Simulation summary

Q: What does DFT-PBEsol give for a neutral Bi vacancy in PbBiVO5 (P-1) (32-atom cell, from the pure elements)?
A: The formation energy E_f is 5.72 eV.